Simulation summary

Formula & Space group & System & Functional & Remark & ΔE_sub [eV] \\
\hline
hexagonal TaC & No. 186 & phosphorus incorporated on the carbon sublattice (PC) (site 1 of 2), 1 in 16 & PBE & doubtful & 0.91 \\
tetragonal ordered Ga0.8Al0.2N & No. 82 & carbon incorporated on the nitrogen sublattice (CN) (next to 4 Ga), 1 in 15 & PBE+D3(BJ) & doubtful: it includes the strain energy of another functional's geometry & 3.71 \\
Hf5C3N2 & C2/m & O substituting for C (site 1 of 2), 1 in 9 & PBE & - & -3.19 \\
stannite Cu2HgSiTe4 & No. 121 & boron incorporated on the silicon sublattice (BSi), 1 in 4 & PET-MAD-S 1.6 (machine-learned potential) & - & 0.92 \\
rammelsbergite (NiAs2) & - & copper incorporated on the nickel sublattice (CuNi), 1 in 8 & PBE & doubtful: it includes the strain energy of another functional's geometry & 1.12 \\
hexagonal ReRuB4 & No. 187 & copper incorporated on the ruthenium sublattice (CuRu), 1 in 4 & PBEsol & - & 2.31 \\
hexagonal InAlO3 & No. 194 & nitrogen incorporated on the oxygen sublattice (NO) (4-fold site), 1 in 18 & r²SCAN & - & 5.60 \\
orthorhombic Y2Sc3N5 & No. 71 & oxygen incorporated on the nitrogen sublattice (ON) (next to 4 Sc and 2 Y), 1 in 15 & PBEsol & - & -3.25 \\
cubic Laves phase YIr2 & - & nickel incorporated on the iridium sublattice (NiIr), 1 in 16 & PBEsol & - & 0.23 \\
Ti2AlC MAX phase & No. 194 & zirconium incorporated on the titanium sublattice (ZrTi), 1 in 16 & PBEsol & - & 0.42 \\
alpha-Si3N4 & P31c & C substituting for N (site 1 of 4), 1 in 16 & PBEsol & - & 3.87 \\
monoclinic AgCd2CCl & No. 6 & mercury incorporated on the silver sublattice (HgAg), 1 in 6 & LDA & doubtful: it includes the strain energy of another functional's geometry & 0.30 \\
Cd6SSe5 & Cm & Te substituting for Se (site 4 of 5), 1 in 15 & PBE & - & 0.44 \\
rhombohedral Pd4Al3Ge & No. 146 & antimony incorporated on the germanium sublattice (SbGe), 1 in 4 & MACE-MPA-0 (machine-learned potential) & - & 0.51 \\
tetragonal RuNi2AgAl4 & No. 123 & copper incorporated on the silver sublattice (CuAg), 1 in 4 & LDA & - & -0.63 \\
rhombohedral CdSnF6 & No. 148 & gallium incorporated on the cadmium sublattice (GaCd), 1 in 4 & r²SCAN & - & 0.73 \\
H2ZnSiO4 & Pm & Sb substituting for Si, 1 in 4 & PBE & doubtful: it includes the strain energy of another functional's geometry & 4.61 \\
orthorhombic ordered In0.5Al0.5Sb & No. 25 & hafnium incorporated on the indium sublattice (HfIn), 1 in 8 & PET-OMat-S (machine-learned potential) & doubtful & -0.09 \\
rhombohedral ordered Mg0.8Zn0.2O & No. 166 & antimony incorporated on the magnesium sublattice (SbMg) (site 2 of 2), 1 in 16 & PBE & doubtful: it includes the strain energy of another functional's geometry & 7.87 \\
ZnTe & F-43m & Ag substituting for Zn, 1 in 16 & MACE-MPA-0+D3(BJ) (machine-learned potential) & - & 0.99 \\
trigonal InGa2N3 & No. 156 & lead incorporated on the indium sublattice (PbIn) (site 2 of 2), 1 in 6 & PBE & - & 2.24 \\
orthorhombic Ta2NbGe6 & No. 21 & tungsten incorporated on the tantalum sublattice (WTa), 1 in 8 & r²SCAN & - & 1.18 \\
rhombohedral CrSiTe3 & No. 148 & iodine incorporated on the tellurium sublattice (ITe), 1 in 18 & PBE+D3(BJ) & - & 0.16 \\
Pb2SSe & R-3m & I substituting for Se, 1 in 7 & optB88-vdW & doubtful & -0.18 \\